Calculated properties

According to r2SCAN+U, LaBiFe$_{2}$O$_{6}$ (R3) has a density of 7.50 g/cm^3 and an E$_{compound}$ − E$_{competing}$ phases of 14 meV per atom.
According to DFT-r2SCAN, K$_{4}$Pr$_{2}$TeSe$_{2}$S$_{4}$ (P2) has a density of 3.64 g/cm^3 and an E$_{compound}$ − E$_{competing}$ phases of 24 meV per atom.